{"compound": "wet-etch step in which aqueous HF2⁻ cleaves the Ge-H bond of the Ge cluster model GeH(GeH3)(OH)-H", "system": "microsolvated by 3 additional H2O, c(etchant) = 1 mol/L, direct path without an adduct", "method": "ωB97M-V/SMD//B3LYP-D4", "remark": "this method missed its lab check; ωB97M-V's barriers for Ge and SiGe are far above those from measured etch rates", "Gibbs energy barrier at 25 °C (largest rise from the reactants or any minimum reached first) [kJ/mol]": 117.5, "log10 of the Eyring rate per bond in s⁻¹ (25 °C, 1 mol/L of etchant)": -7.8, "log10 of the second-order Eyring rate constant per bond in L mol⁻¹ s⁻¹ (25 °C, dilute limit)": -7.8}
{"compound": "an O vacancy in amorphous In-Ga oxide (In:Ga = 1:2)", "system": "180-atom sample no. 2, Fermi level at the conduction band minimum, against ½O2", "method": "HSE06 (relaxed in HSE06)", "remark": "a learned potential made the glass; not checked against measurements; corrected for the glass's own relaxation", "formation energy at the most stable site (charge +2) [eV]": 2.53}
{"compound": "dissociative electron capture by gaseous FeCl2(CO) to give FeCl(CO) + Cl⁻", "method": "CCSD(T)//ωB97X-D3(BJ)", "remark": "not checked against measurements", "thermochemical threshold energy at 0 K [eV]": 0.12}
{"compound": "titanium silicide (TiSi2)", "space_group": "Fddd, orthorhombic", "system": "point defect Ge(Si), element-rich limits at μ_i = μ_i(pure element) or where a vacancy formation energy reaches zero, other compounds neglected", "method": "optB86b-vdW on r²SCAN geometries", "remark": "not checked against measurements", "solution energy (Ti-rich, Ge from bulk Ge) [eV]": -0.57, "solution energy (Si-rich, Ge from bulk Ge) [eV]": 0.25}
{"compound": "gaseous Ru(C2Me2)(CO)4", "system": "name: (2-butyne)tetracarbonylruthenium", "method": "r²SCAN-D4//ωB97X-D3(BJ)", "remark": "not checked against measurements", "vertical ionization energy [eV]": 8.08, "adiabatic ionization energy [eV]": 7.25, "adiabatic electron affinity (the anion is in loosely held pieces) [eV]": 1.13, "anion vertical detachment energy (the anion is in loosely held pieces) [eV]": 2.60}
{"compound": "Sb-substituted AlN in the zinc blende structure, with a Sb cation site fraction of 25%", "system": "stress-free, Al36Sb12N48 SQS supercell, one configuration", "method": "DFT-r2SCAN", "remark": "not checked against measurements", "lattice constant a [Å]": 4.568}
{"compound": "the reaction CH2CHCHCH2O* → CH2CHCCH2O* + H* on Ru(10-15)", "method": "r²SCAN+rVV10//rev-vdW-DF2", "remark": "the same calculation in rev-vdW-DF2 missed its lab check", "activation barrier from the adsorbed reactant [eV]": 0.50}
{"compound": "(CH3)3CNH2/Ir(111)", "method": "optB88-vdW//rev-vdW-DF2", "remark": "the same calculation in rev-vdW-DF2 missed its lab check", "adsorption energy (negative if bound) [eV]": -1.62, "formation energy (against CH4(g), NH3(g) and H2(g)) [eV]": 0.98}
{"compound": "amorphous indium gallium zinc oxide (In:Ga:Zn = 10:1:1 in atomic ratio) with interstitial hydrogen", "system": "structure 7, 177 atoms per cell", "method": "r²SCAN + transition-state theory", "remark": "a learned potential made the glass; the activation energy is too high, to judge by measurements", "activation energy of the defect's diffusivity (charge +1, 100 to 400 °C) [eV]": 1.22, "log10 of the diffusivity's Arrhenius prefactor in cm²/s (charge +1, 100 to 400 °C)": -0.9}
{"compound": "wurtzite AlN", "system": "point defect Ir(Al), most stable configuration of each charge state", "method": "DFT-r2SCAN", "remark": "not checked against measurements", "lowest principal value of the elastic dipole (positive if it expands the crystal) (charge 0) [eV]": 1.4, "middle principal value of the elastic dipole (positive if it expands the crystal) (charge 0) [eV]": 11.2, "highest principal value of the elastic dipole (positive if it expands the crystal) (charge 0) [eV]": 11.2}
{"compound": "reaction cyclo[CCCHCHCH]* → CHCHCHCC* on Al-terminated RuAl(100) precovered with 5.6 Cl per nm²", "system": "surface cell area 1.07 nm²", "method": "harmonic transition-state theory on optB88-vdW//rev-vdW-DF2", "remark": "the same calculation in rev-vdW-DF2 missed its lab check on clean surfaces' barriers; the layer rearranges into a higher form than its reference, and a lower one may exist; the search may have missed a lower arrangement of the layer", "log10 of the forward rate constant in s⁻¹ (200 °C)": -3.5, "log10 of the forward rate constant in s⁻¹ (300 °C)": -0.5, "log10 of the forward rate constant in s⁻¹ (400 °C)": 1.6}
{"compound": "gas-phase electron-impact dissociative ionization GaCl2Br + e⁻ → Br⁺ + GaCl2 + 2e⁻", "method": "ωB97M-V//ωB97X-D3(BJ)", "remark": "not checked against measurements", "thermochemical threshold energy at 0 K [eV]": 15.17}
{"compound": "gas-phase reaction CoI2 → Co + I2", "method": "PBE0-D3(BJ)", "remark": "not checked against measurements; spin-orbit coupling is treated only roughly", "reaction enthalpy at 298 K [kJ/mol]": 389.4, "reaction entropy at 298 K and 1 bar [J/(mol K)]": 118}
{"compound": "a free-standing (101) film of 8 cation layers cut from polar orthorhombic (Pca21) Hf0.5Zr0.5O2", "system": "polar axis c, Hf and Zr in alternate planes, with 2 × (OH⁻ added on the positive face and H⁺ added on the negative face) per 37 Å² cell", "method": "one-shot HSE06 on r²SCAN+rVV10 orbitals and geometries", "remark": "not checked against measurements; includes the effect of the field from its faces' net charge; it may have no barrier to the lower form; only metastable", "excess energy per surface area (mean of both faces, relative to the crystal and free H2O at 0 K) [J/m²]": 1.142, "energy relative to the bulk monoclinic (P21/c) phase and free H2O at 0 K [meV per cation]": 394.1, "energy change from the bare film (per pair of charges put on the faces, taking up H2O, negative if favorable) [eV]": -1.518}
{"compound": "otherwise hydrogen-terminated Si(001) 2x1 surface", "system": "reaction Si2H5* → SiH* + SiH4(g) (elimination from an adsorbed fragment; the group's SiH3 leaves with one of its own H atoms) at the two atoms of one dimer (Ge-Si2H5 and Ge-H), 2.36 nm² surface cell", "method": "transition-state theory on ωB97M-V//r²SCAN+rVV10", "remark": "not checked against measurements; the products lie above the transition state", "log10 of the rate constant of crossing the barrier in s⁻¹ (from the start of the path, 400 °C)": -0.1, "log10 of the rate constant of crossing the barrier in s⁻¹ (from the start of the path, 600 °C)": 3.1, "log10 of the rate constant of crossing the barrier in s⁻¹ (from the start of the path, 800 °C)": 5.1, "log10 of the rate constant of crossing the barrier in s⁻¹ (from the start of the path, 1000 °C)": 6.5}
{"compound": "amorphous HfO2 with 6.7 OH per nm²", "system": "reaction O-H* + HfCl4 → O-HfCl3* + HCl at a full inhibitor layer of butanethiol (bound by BuSH + OH* → C4H9S* + H2O; 3.3 per nm²), less one molecule per cell,, 1.19 nm² cell", "method": "ωB97M-V//r²SCAN+rVV10", "remark": "not checked against measurements; one patch of a glass that a learned potential made; the separated products may be too high", "reaction energy (from the separated reactants to the separated products) [eV]": -0.72}